DFT results

Calculations on Zr$_2$Hf$_2$CN in C2 with vdW-DF-cx (remark: doubtful: it includes the strain energy of another functional's geometry) yield a Zr$_4$CN–Hf$_4$CN mixing energy (I$\bar{4}$m2 endmembers as reference) of 2.419 meV atom⁻¹.
Calculations on a (111) slab of Rh$_3$Pu in Pm$\bar{3}$m (film 6.8 angstroms in thickness) with LDA (VWN) yield a density of states N(E) averaged over approximately E$_F$ ± 0.2 eV of 4.436 states/eV per atom.
With DFT-PBEsol, we obtain for the Na$_\text{Al}$ defect in L12 AlPt$_3$ (1 of 8 replaced) a density of states N(E) averaged over approximately E$_F$ ± 0.4 eV of 0.631 states/eV per atom.
With AM05, we obtain for rock-salt tin telluride (remark: doubtful: the k-points may have missed a band edge, or a crossing of bands) a calculated HOMO-LUMO gap of 0.117 eV.
With DFT (LDA), we obtain for CrInO$_2$ in R$\bar{3}$m (remark: doubtful: the moment doesn't fit the electron count, so bands are partly filled on this k-mesh) a maximum site-projected spin moment of 2.979 μ_B.
With vdW-DF3-opt1, we obtain for the Ti$_\text{Ta}$ defect in Mo$_2$W$_3$Ta$_2$ in C2/m (1 of 8 replaced) (remark: doubtful: it includes the strain energy of another functional's geometry) an energy of substitution of 0.08 eV.
With PET-MAD-S 1.6 (machine-learned potential), we obtain for the (11-20) surface of CsTlTe in P3m1 (12.4 Å film) a specific surface energy of 0.16 J m-2.
Calculations on the Ga$_\text{Se}^{0}$ defect (site 3 of 4) in a sheet of GaIn$_7$Se$_8$ (32-atom supercell, elemental reference states) with r2SCAN+D3(BJ) (remark: doubtful: it includes the strain energy of another functional's geometry) yield an energy of formation of 3.39 eV.
With r2SCAN+D3(BJ), we obtain for a neutral Zr vacancy (site 1 of 7) in Zr7C3N4 in Cm (42-atom cell, from the pure elements) (remark: doubtful: it includes the strain energy of another functional's geometry) an energy of formation of 6.33 eV.
With DFT-HSE06, we obtain for the V$_\text{Hf}^{0}$ defect (site 3 of 3) in TiHf$_6$C$_7$ in R$\bar{3}$m (42-atom supercell) a density of states N(E) averaged over approximately E$_F$ ± 0.4 eV of 0.219 states/eV per atom.
Calculations on TaNbWVS8 in Pmm2 with rVV10 yield an enthalpy of formation of -1.05 eV/atom.
Calculations on the V$_\text{Sb}^{0}$ defect in Co$_2$RhNb$_8$Sb$_4$ in I$\bar{4}$2m (30-atom supercell) with DFT-r2SCAN yield a mean outward relaxation of the nearest neighbours around the defect of -0.319 Å and a largest host-atom relaxation distance of 2.634 Å.